Task: estimate the r2SCAN result for Cr2S3 (chromium(III) sulfide) (P2_1/m, #11) (at 300 K).
Answer: third-order anharmonic force in classically sampled thermal configurations as a percent of the harmonic force 16, percentage contribution of four-phonon processes to the scattering of heat-carrying phonons 3 and percentage contribution of tunneling to thermal conductivity 1

Q: What does r2SCAN give for CaB2C6 (Fmm2, #42) (at 600 K)?
A: The third-order anharmonic force in classically sampled thermal configurations as a percent of the harmonic force is 13, the percentage contribution of four-phonon processes to the scattering of heat-carrying phonons is 9 and the percentage contribution of tunneling to thermal conductivity is 2.

Task: estimate the r2SCAN result for Au3SnP7 (P21/m) (at 300 K).
Answer: third-order anharmonic force in classically sampled thermal configurations as a percent of the harmonic force 17, percentage contribution of four-phonon processes to the scattering of heat-carrying phonons 11 and percentage contribution of tunneling to thermal conductivity 7

Q: What does r2SCAN+rVV10 give for Ag2In2Te3S (C2, #5) (at 300 K)?
A: The third-order anharmonic force in classically sampled thermal configurations as a percent of the harmonic force is 24, the percentage contribution of four-phonon processes to the scattering of heat-carrying phonons is 29 and the percentage contribution of tunneling to thermal conductivity is 11.

Q: What does r2SCAN give for Ir2S3 (iridium(III) sulfide) (Pbcn, #60) (at 600 K)?
A: The third-order anharmonic force in classically sampled thermal configurations as a percent of the harmonic force is 14, the percentage contribution of four-phonon processes to the scattering of heat-carrying phonons is 6 and the percentage contribution of tunneling to thermal conductivity is 2.

Q: What does r2SCAN+rVV10 give for Ag3VSe4 (P-43m, #215) (at 300 K)?
A: The third-order anharmonic force in classically sampled thermal configurations as a percent of the harmonic force is 22, the percentage contribution of four-phonon processes to the scattering of heat-carrying phonons is 42 and the percentage contribution of tunneling to thermal conductivity is 7.

Q: What does r2SCAN+rVV10 give for MgCd3Te4 (I-42m, #121) (at 300 K)?
A: The third-order anharmonic force in classically sampled thermal configurations as a percent of the harmonic force is 24, the percentage contribution of four-phonon processes to the scattering of heat-carrying phonons is 29 and the percentage contribution of tunneling to thermal conductivity is 2.

Q: What does r2SCAN give for Ca2GeB2O7 (P-42_1m, #113) (at 600 K)?
A: The third-order anharmonic force in classically sampled thermal configurations as a percent of the harmonic force is 18, the percentage contribution of four-phonon processes to the scattering of heat-carrying phonons is 9 and the percentage contribution of tunneling to thermal conductivity is 20.

Task: estimate the r2SCAN+U result for Ba2NiO4 (I4/mmm) (at 300 K).
Answer: third-order anharmonic force in classically sampled thermal configurations as a percent of the harmonic force 23, percentage contribution of four-phonon processes to the scattering of heat-carrying phonons 5 and percentage contribution of tunneling to thermal conductivity 4

Q: What does r2SCAN give for LiSr4Si4N8F (P4nc, #104) (at 600 K)?
A: The third-order anharmonic force in classically sampled thermal configurations as a percent of the harmonic force is 19, the percentage contribution of four-phonon processes to the scattering of heat-carrying phonons is 10 and the percentage contribution of tunneling to thermal conductivity is 26.

Task: estimate the r2SCAN+U result for ZnCoSi2O6 (C2/c, #15) (at 600 K).
Answer: third-order anharmonic force in classically sampled thermal configurations as a percent of the harmonic force 19, percentage contribution of four-phonon processes to the scattering of heat-carrying phonons 14 and percentage contribution of tunneling to thermal conductivity 24

Task: estimate the r2SCAN result for Sr4OF6 (P42/nmc) (at 300 K).
Answer: third-order anharmonic force in classically sampled thermal configurations as a percent of the harmonic force 21, percentage contribution of four-phonon processes to the scattering of heat-carrying phonons 6 and percentage contribution of tunneling to thermal conductivity 8

Task: estimate the r2SCAN+U result for Ruddlesden-Popper Sr3Fe2O6 (at 600 K).
Answer: third-order anharmonic force in classically sampled thermal configurations as a percent of the harmonic force 22, percentage contribution of four-phonon processes to the scattering of heat-carrying phonons 16 and percentage contribution of tunneling to thermal conductivity 21

Q: What does r2SCAN give for Lu5Y3O12 (I2_12_12_1, #24) (at 300 K)?
A: The third-order anharmonic force in classically sampled thermal configurations as a percent of the harmonic force is 14, the percentage contribution of four-phonon processes to the scattering of heat-carrying phonons is 2 and the percentage contribution of tunneling to thermal conductivity is 5.

Q: What does r2SCAN+U give for MgMo2O4 (Fd-3m, #227) (at 300 K)?
A: The third-order anharmonic force in classically sampled thermal configurations as a percent of the harmonic force is 17, the percentage contribution of four-phonon processes to the scattering of heat-carrying phonons is 20 and the percentage contribution of tunneling to thermal conductivity is 2.

Task: estimate the r2SCAN result for HfTi3N4 (Pm-3m, #221) (at 600 K).
Answer: third-order anharmonic force in classically sampled thermal configurations as a percent of the harmonic force 16, percentage contribution of four-phonon processes to the scattering of heat-carrying phonons 17 and percentage contribution of tunneling to thermal conductivity 3

Task: estimate the r2SCAN result for olivine-type Mg2SnS4 (at 600 K).
Answer: third-order anharmonic force in classically sampled thermal configurations as a percent of the harmonic force 26, percentage contribution of four-phonon processes to the scattering of heat-carrying phonons 12 and percentage contribution of tunneling to thermal conductivity 25

Q: What does r2SCAN+U give for 8H-barium manganite (P6_3/mmc, #194) (at 300 K)?
A: The third-order anharmonic force in classically sampled thermal configurations as a percent of the harmonic force is 14, the percentage contribution of four-phonon processes to the scattering of heat-carrying phonons is 10 and the percentage contribution of tunneling to thermal conductivity is 12.

Q: What does r2SCAN+U give for AgNiGaF6 (P-31c, #163) (at 300 K)?
A: The third-order anharmonic force in classically sampled thermal configurations as a percent of the harmonic force is 20, the percentage contribution of four-phonon processes to the scattering of heat-carrying phonons is 16 and the percentage contribution of tunneling to thermal conductivity is 16.

Q: What does r2SCAN give for PdP2O7 (P2_1/c, #14) (at 300 K)?
A: The third-order anharmonic force in classically sampled thermal configurations as a percent of the harmonic force is 13, the percentage contribution of four-phonon processes to the scattering of heat-carrying phonons is 19 and the percentage contribution of tunneling to thermal conductivity is 7.

Task: estimate the r2SCAN+U result for Zr2MoO6 (P-1, #2) (at 600 K).
Answer: third-order anharmonic force in classically sampled thermal configurations as a percent of the harmonic force 18, percentage contribution of four-phonon processes to the scattering of heat-carrying phonons 4 and percentage contribution of tunneling to thermal conductivity 8

Task: estimate the r2SCAN+rVV10 result for SrAu2Se2 (I4_1/amd, #141) (at 300 K).
Answer: third-order anharmonic force in classically sampled thermal configurations as a percent of the harmonic force 26, percentage contribution of four-phonon processes to the scattering of heat-carrying phonons 30 and percentage contribution of tunneling to thermal conductivity 17

Task: estimate the r2SCAN result for quartz-type boron phosphate (P3_121, #152) (at 300 K).
Answer: third-order anharmonic force in classically sampled thermal configurations as a percent of the harmonic force 12, percentage contribution of four-phonon processes to the scattering of heat-carrying phonons 13 and percentage contribution of tunneling to thermal conductivity 4

Task: estimate the r2SCAN result for TiSnO4 (Cm, #8) (at 300 K).
Answer: third-order anharmonic force in classically sampled thermal configurations as a percent of the harmonic force 14, percentage contribution of four-phonon processes to the scattering of heat-carrying phonons 6 and percentage contribution of tunneling to thermal conductivity 7